DFT results

Formula & Case & Theory & Shortest O–Bi separation, defect charge 0 [Å] & Oxygen displacement from the lattice site in the 0 charge state [Å] \\
\hline
paraguanajuatite (bismuth selenide) & O_Se, Wyckoff 6c, CN = 3 (Bi), d_avg = 2.85 Å & r2SCAN+rVV10 & 2.29 & 0.92 \\